Calculations on the K interstitial (K_i) in monoclinic zirconia [P21/c] with r²SCAN yield a nearest-neighbor K-O distance (charge state 0) of 2.26 Å.
With HSE, we obtain for the K interstitial (K_i) in A-type lanthanum oxide (remark: this charge state isn't settled) a nearest-neighbor K-O distance (charge state +1) of 2.48 Å and a nearest-neighbor K-O distance (charge state -1) of 2.45 Å.
With HSE, we obtain for the K interstitial (K_i) in hafnon (hafnium silicate) a nearest-neighbor K-O distance (charge state +1) of 2.22 Å.